First-principles data

wurtzite Al0.67Sc0.33N with Ca on 2.08% of the cation sites and Si on 2.08% of the cation sites (stress-free, one quasi-random Al30Sc16SiCaN48 cell) was studied in r²SCAN+rVV10, where its average Born dynamical charge of Al transverse to the c axis equals 2.64 e, its mean transverse (Born) effective charge Z*T of Al for displacement and polarization along c equals 2.76 e, its average Born dynamical charge of Sc transverse to the c axis equals 2.98 e, its mean transverse (Born) effective charge Z*T of Sc for displacement and polarization along c equals 3.26 e, its average Born dynamical charge of Ca transverse to the c axis equals 2.18 e and its mean transverse (Born) effective charge Z*T of Ca for displacement and polarization along c equals 2.08 e.

AlN (wurtzite), B content 4.17% and Gd content 4.17% of cation sites (cell and ions relaxed to zero stress, single Al₄₄B₂Gd₂N₄₈ SQS cell) was studied in r²SCAN+rVV10, where its average Born dynamical charge of Al transverse to the c axis equals 2.55 e, its mean transverse (Born) effective charge Z*T of Al for displacement and polarization along c equals 2.71 e, its average Born dynamical charge of B transverse to the c axis equals 2.46 e, its mean transverse (Born) effective charge Z*T of B for displacement and polarization along c equals 2.28 e, its average Born dynamical charge of Gd transverse to the c axis equals 3.15 e and its mean transverse (Born) effective charge Z*T of Gd for displacement and polarization along c equals 3.23 e.

Within r²SCAN+rVV10, wurtzite Al₀.₆₇Sc₀.₃₃N with substitutional Be (2.08% of cations) and substitutional O (2.08% of anions) (cell and ions relaxed to zero stress, single Al₃₁Sc₁₆BeN₄₇O SQS cell) is found to have an average Born dynamical charge of Al transverse to the c axis of 2.63 e, a mean transverse (Born) effective charge Z*T of Al for displacement and polarization along c of 2.76 e, an average Born dynamical charge of Sc transverse to the c axis of 3.01 e, a mean transverse (Born) effective charge Z*T of Sc for displacement and polarization along c of 3.27 e, an average Born dynamical charge of Be transverse to the c axis of 1.74 e and a mean transverse (Born) effective charge Z*T of Be for displacement and polarization along c of 1.89 e.

AlN (wurtzite), In content 33.3% of cation sites (cell and ions relaxed to zero stress, single Al₃₂In₁₆N₄₈ SQS cell) was studied in r²SCAN+rVV10, where its average Born dynamical charge of Al transverse to the c axis equals 2.58 e, its mean transverse (Born) effective charge Z*T of Al for displacement and polarization along c equals 2.70 e, its average Born dynamical charge of In transverse to the c axis equals 2.70 e, its mean transverse (Born) effective charge Z*T of In for displacement and polarization along c equals 2.89 e, its average Born dynamical charge of N transverse to the c axis equals -2.62 e and its mean transverse (Born) effective charge Z*T of N for displacement and polarization along c equals -2.77 e.

Within r²SCAN+rVV10, Hf₀.₅Zr₀.₅O₂:(Al,F) in the polar Pca2₁ phase, 12.5% cation-site Al and 6.25% anion-site F (cell and ions relaxed to zero stress, single Hf₁₄Zr₁₄Al₄O₆₀F₄ SQS cell) (remark: a more distorted form of the stress-free polar phase is lower) is found to have a ⟨Z*⟩ of Al of 3.35 e, a ⟨Z*⟩ of Hf of 5.13 e, a ⟨Z*⟩ of Zr of 5.24 e, a ⟨Z*⟩ of O of -2.54 e and a ⟨Z*⟩ of F of -1.51 e.

tetragonal (P42/nmc) ZrO2 with Al on 6.25% of the cation sites and compensating vacancies on 1.56% of the O sites, with the dopants filling adjacent cation planes in turn, normal to the polar phase's b axis (stress-free, Zr30Al2O63 cell) was studied in r²SCAN+rVV10, where its ⟨Z*⟩ of Al equals 3.13 e, its ⟨Z*⟩ of Zr equals 5.40 e and its ⟨Z*⟩ of O equals -2.67 e.

Within r²SCAN+rVV10, Al₀.₇₅Sc₀.₂₅N (wurtzite), Y content 16.7% of cation sites (cell and ions relaxed to zero stress, single Al₂₈Sc₁₂Y₈N₄₈ SQS cell) is found to have an average Born dynamical charge of Al transverse to the c axis of 2.65 e, a mean transverse (Born) effective charge Z*T of Al for displacement and polarization along c of 2.73 e, an average Born dynamical charge of Y transverse to the c axis of 3.23 e, a mean transverse (Born) effective charge Z*T of Y for displacement and polarization along c of 3.39 e, an average Born dynamical charge of Sc transverse to the c axis of 3.01 e and a mean transverse (Born) effective charge Z*T of Sc for displacement and polarization along c of 3.31 e.

Within r²SCAN+rVV10, the tetragonal P42/nmc phase of ZrO₂ with Al (6.25% of cation sites) and Ce (3.12% of cation sites), charge-balanced by vacancies on 1.56% of the O sublattice (cell and ions relaxed to zero stress, single Zr₂₉Al₂CeO₆₃ SQS cell) (remark: the tetragonal cell is distorted, and is tetragonal only on average) is found to have a ⟨Z*⟩ of Al of 3.10 e, a ⟨Z*⟩ of Zr of 5.37 e, a ⟨Z*⟩ of Ce of 5.35 e and a ⟨Z*⟩ of O of -2.66 e.